Task: estimate the ωB97X-D3(BJ) result for the gas-phase reaction Si(CH3)3(OCH3) + Si(O)(OSiH3)2 → Si(CH3)3(OSi(OCH3)(OSiH3)2) (second reactant: a molecular model of a silanone, which is an Si=O; surface modeled: silica).
Answer: d(Si-O) for the reacting bond of reactant 1 1.66 Å, Si–O Mayer bond order in the first reactant (reacting bond) 1.12 and Hirshfeld partial charge on the Si atom of the first reactant 0.43 e

Q: What does r²SCAN give for an O atom (bonded to 3 In and 1 Zn; 2.72 Å from the defect) at an O vacancy holding two H (charge +2; as one H on metal and a hydroxyl; the missing O was bonded to 3 In and 1 Zn; nearest metals In at 2.0 Å, In at 2.3 Å, In at 2.4 Å, Zn at 2.4 Å and Zn at 3.0 Å) in amorphous InGaZnO4 (remark: such values missed their lab check; a learned potential made the glass)?
A: The ¹⁷O quadrupole coupling C_Q (eQV_zz/h) is 1.47 MHz and the η (EFG) is 0.68.